Simulation summary

Within DFT (PBEsol), Mo2RuNi (P4/mmm) is found to have a Debye characteristic temperature from elastic data of 484.4 K. Within HSE06 hybrid DFT, orthorhombic CoAl2 (Cmcm) is found to have a Debye characteristic temperature from elastic data of 619.4 K.